Calculated properties

SevenNet-l3i5 (machine-learned potential) predicts that hexagonal BSi₂Ta₆ (P6̄2m, hexagonal) has a single-crystal elastic constant C44 of 107.0 GPa, a Hill-averaged Poisson ratio of 0.313, a polycrystalline longitudinal sound velocity of 4.969 km s⁻¹, a polycrystalline transverse sound velocity of 2.592 km s⁻¹ and a Debye temperature derived from elastic moduli of 344.8 K.
MACE-MPA-0 (machine-learned potential) predicts that rhombohedral Hf₃La₄O₁₂ (R3̄, rhombohedral) has a single-crystal elastic constant C44 of 74.62 GPa, a Hill-averaged Poisson ratio of 0.287, a polycrystalline longitudinal sound velocity of 5.467 km s⁻¹, a polycrystalline transverse sound velocity of 2.987 km s⁻¹ and a Debye temperature derived from elastic moduli of 413.7 K.
MACE-MPA-0 (machine-learned potential) gives hexagonal ordered Sc₀.₅Al₀.₅Hf₂N (P6̄m2, hexagonal) a single-crystal elastic constant C44 of 67.14 GPa.
PET-OMat-S (machine-learned potential) predicts that ZrRuPdSi2 (I-4m2) has a single-crystal elastic constant C44 of 72.78 GPa, a Hill-averaged Poisson ratio of 0.293, a polycrystalline longitudinal sound velocity of 6.178 km s⁻¹, a polycrystalline transverse sound velocity of 3.346 km s⁻¹ and a Debye temperature derived from elastic moduli of 443.5 K.
CHGNet 0.3.0 (machine-learned potential) gives tetragonal HfNb₂O₉Sr₃ (P4/mmm, tetragonal) a single-crystal elastic constant C44 of 34.06 GPa, a Hill-averaged Poisson ratio of 0.339, a polycrystalline longitudinal sound velocity of 5.951 km s⁻¹, a polycrystalline transverse sound velocity of 2.934 km s⁻¹ and a Debye temperature derived from elastic moduli of 408.0 K.
PET-OMat-S (machine-learned potential) predicts that Li4WO4 (I4/m) has a single-crystal elastic constant C44 of 24.40 GPa, a Hill-averaged Poisson ratio of 0.314, a polycrystalline longitudinal sound velocity of 5.061 km s⁻¹, a polycrystalline transverse sound velocity of 2.635 km s⁻¹ and a Debye temperature derived from elastic moduli of 398.0 K.
PET-OMat-S (machine-learned potential) predicts that Sb2CoFeO6 (R3) has a single-crystal elastic constant C44 of 27.01 GPa.
MACE-MPA-0 (machine-learned potential) gives hexagonal AsBrCaCd (P6̄m2, hexagonal) (on the lattice of CaCdAsCl) a single-crystal elastic constant C44 of 8.02 GPa and a Hill-averaged Poisson ratio of 0.440.
DFT (PBE) predicts that L12 PtNi3 (Pm-3m) has a single-crystal elastic constant C44 of 122.7 GPa and a maximum atom-resolved spin moment of 0.729 μ_B.
MACE-MPA-0 (machine-learned potential) gives tetragonal Hf₂KO₆Y (P4/mmm, tetragonal) a single-crystal elastic constant C44 of 66.31 GPa, a Hill-averaged Poisson ratio of 0.284, a polycrystalline longitudinal sound velocity of 6.297 km s⁻¹, a polycrystalline transverse sound velocity of 3.459 km s⁻¹ and a Debye temperature derived from elastic moduli of 479.7 K.
DFT (PBE) predicts that tetragonal ordered Sc₀.₅Ga₀.₅N (P4/mmm, tetragonal) (at 6 GPa) has a single-crystal elastic constant C44 of 154.1 GPa.
PET-OMat-S (machine-learned potential) gives Ru2RhNiAl4 (R-3m) a single-crystal elastic constant C44 of 104.3 GPa.
MACE-MPA-0 (machine-learned potential) gives rhombohedral ordered InP₀.₈₇₅As₀.₁₂₅ (R3, rhombohedral) a single-crystal elastic constant C44 of 27.32 GPa, a Hill-averaged Poisson ratio of 0.296, an empirically estimated Vickers hardness of 3.909 GPa, a polycrystalline longitudinal sound velocity of 4.201 km s⁻¹, a polycrystalline transverse sound velocity of 2.261 km s⁻¹ and a Debye temperature derived from elastic moduli of 257.7 K.
PET-OMat-S (machine-learned potential) predicts that In2GaSb3 (P3m1) has a single-crystal elastic constant C44 of 16.51 GPa.
MACE-MPA-0 (machine-learned potential) gives D022 Al₃Mo a single-crystal elastic constant C44 of 113.1 GPa and a Hill-averaged Poisson ratio of 0.271.
PET-OMat-S (machine-learned potential) predicts that tetragonal Al₃Ta₂ (P4/m, tetragonal) has a single-crystal elastic constant C44 of 100.7 GPa.
PET-OMAD-S (machine-learned potential) predicts that tetragonal La₂LiRh₂ (P4/mbm, tetragonal) has a single-crystal elastic constant C44 of 19.13 GPa, a Hill-averaged Poisson ratio of 0.377, a polycrystalline longitudinal sound velocity of 3.559 km s⁻¹, a polycrystalline transverse sound velocity of 1.583 km s⁻¹ and a Debye temperature derived from elastic moduli of 189.1 K.
PET-OMAD-S (machine-learned potential) predicts that trigonal CdHgTe₃Zn (P3m1, trigonal) has a single-crystal elastic constant C44 of 13.49 GPa, a Hill-averaged Poisson ratio of 0.340, a polycrystalline longitudinal sound velocity of 3.113 km s⁻¹, a polycrystalline transverse sound velocity of 1.533 km s⁻¹ and a Debye temperature derived from elastic moduli of 161.0 K.
MACE-MPA-0 (machine-learned potential) gives Pt2CoCu9 (P4/mmm) a single-crystal elastic constant C44 of 90.89 GPa.
MACE-MPA-0 (machine-learned potential) predicts that tetragonal CaPb₂Zr₂ (P4/nmm, tetragonal) has a single-crystal elastic constant C44 of 28.71 GPa.
SevenNet-0 (machine-learned potential) gives trigonal Cd₂CoMgO₄ (P3m1, trigonal) (remark: not the ground state) a single-crystal elastic constant C44 of 18.27 GPa, a Hill-averaged Poisson ratio of 0.393, a polycrystalline longitudinal sound velocity of 4.878 km s⁻¹, a polycrystalline transverse sound velocity of 2.047 km s⁻¹ and a Debye temperature derived from elastic moduli of 282.3 K.
PET-MAD-S 1.6 (machine-learned potential) gives LiCu3Sn2 (P-3m1) a single-crystal elastic constant C44 of 24.52 GPa.
PET-OMAD-S (machine-learned potential) gives HfNb4N5 (I4/m) a single-crystal elastic constant C44 of 88.00 GPa.
SevenNet-l3i5 (machine-learned potential) predicts that MgCd2ZnS4 (P3m1) has a single-crystal elastic constant C44 of 15.33 GPa, a Hill-averaged Poisson ratio of 0.356, a polycrystalline longitudinal sound velocity of 4.551 km s⁻¹, a polycrystalline transverse sound velocity of 2.153 km s⁻¹ and a Debye temperature derived from elastic moduli of 250.4 K.
SevenNet-l3i5+D3(BJ) (machine-learned potential) predicts that anti-K2NiF4-type OSb₂Sr₄ has a single-crystal elastic constant C44 of 14.95 GPa, a Hill-averaged Poisson ratio of 0.298, a polycrystalline longitudinal sound velocity of 3.788 km s⁻¹, a polycrystalline transverse sound velocity of 2.031 km s⁻¹ and a Debye temperature derived from elastic moduli of 217.7 K.
MACE-MPA-0 (machine-learned potential) predicts that tetragonal Gd₂O₂Y (I4/mmm, tetragonal) has a single-crystal elastic constant C44 of 17.68 GPa, a Hill-averaged Poisson ratio of 0.305, a polycrystalline longitudinal sound velocity of 4.127 km s⁻¹, a polycrystalline transverse sound velocity of 2.187 km s⁻¹ and a Debye temperature derived from elastic moduli of 246.7 K.
PET-OMat-S (machine-learned potential) gives tetragonal AgAl₃Cu₂ (P4/mmm, tetragonal) a single-crystal elastic constant C44 of 14.32 GPa, a Hill-averaged Poisson ratio of 0.387, a polycrystalline longitudinal sound velocity of 4.718 km s⁻¹, a polycrystalline transverse sound velocity of 2.024 km s⁻¹ and a Debye temperature derived from elastic moduli of 279.3 K.
SevenNet-0 (machine-learned potential) predicts that Sr2SbF (P4/mmm) has a single-crystal elastic constant C44 of 12.79 GPa, a Hill-averaged Poisson ratio of 0.298, a polycrystalline longitudinal sound velocity of 3.599 km s⁻¹, a polycrystalline transverse sound velocity of 1.931 km s⁻¹ and a Debye temperature derived from elastic moduli of 206.6 K.
r2SCAN+rVV10 predicts that tetragonal Ge₃Pb (P4̄m2, tetragonal) (on the lattice of SnGe3) has a single-crystal elastic constant C44 of 40.58 GPa, a Hill-averaged Poisson ratio of 0.292, a polycrystalline longitudinal sound velocity of 4.059 km s⁻¹, a polycrystalline transverse sound velocity of 2.200 km s⁻¹ and a Debye temperature derived from elastic moduli of 248.4 K.
PET-OMAD-S (machine-learned potential) gives hexagonal N₃NbTa₂ (P6̄, hexagonal) a single-crystal elastic constant C44 of 194.3 GPa, a Hill-averaged Poisson ratio of 0.254, a polycrystalline longitudinal sound velocity of 6.453 km s⁻¹, a polycrystalline transverse sound velocity of 3.708 km s⁻¹ and a Debye temperature derived from elastic moduli of 546.7 K.
PET-MAD-S 1.6 (machine-learned potential) predicts that hexagonal SeZn (P6₃mc, hexagonal) (on the lattice of ZnS) has a single-crystal elastic constant C44 of 20.47 GPa, a Hill-averaged Poisson ratio of 0.401, a polycrystalline longitudinal sound velocity of 5.000 km s⁻¹, a polycrystalline transverse sound velocity of 2.035 km s⁻¹ and a Debye temperature derived from elastic moduli of 254.3 K. In experiments on unstrained SeZn (F-43m), the Poisson's ratio is 0.28 (polycrystal, CVD), the longitudinal speed of sound is 4.58 km/s and the transverse speed of sound is 2.46 km/s. In experiments on unstrained SeZn (cubic, F-43m), the Debye temperature is 273 K (300 K).
PET-OMat-S (machine-learned potential) gives trigonal Ag₂AlCo (P3m1, trigonal) a single-crystal elastic constant C44 of 32.83 GPa, a Hill-averaged Poisson ratio of 0.346, a polycrystalline longitudinal sound velocity of 4.315 km s⁻¹, a polycrystalline transverse sound velocity of 2.095 km s⁻¹ and a Debye temperature derived from elastic moduli of 282.0 K.